rVV10 run on Ti2WMoTe8 in Pmm2, Cr substituting for Mo, 1 in 4 finished: substitution energy E_sub = 0.15 eV